Simulation summary

1. hydroxyl-covered wurtzite-type ZnO(0001) bearing 5.6 bridge-bonded OH groups per square nanometer, surface Zn atom (bonded to 3 O, and to O of the adsorbate; 1.3 Å below the adsorbate-free surface's top heavy atom) beside intact adsorbed hexafluoroacetylacetone (enol), surface coverage 0.92 nm⁻²: PBEsol ΔSCF on r2SCAN+rVV10 geometries (remark: its lab check passed, but had no case like this; the slab has an unscreened polarization field; the slab's own field lowers the top's lines by roughly 0.2 eV against the substrate's; a bond of the surface opens) core-level Zn 2p3/2 binding-energy shift (relative to the substrate's own line) -0.05 eV